| Compound | Symmetry | Functional | Computed widest band gap in the vicinity of the Fermi level [eV] | Computed highest occupied to lowest unoccupied eigenvalue gap [eV] |
|---|---|---|---|---|
| WMo₃Se₅Te₃ | Pm | HSE03 | 1.100 | 1.100 |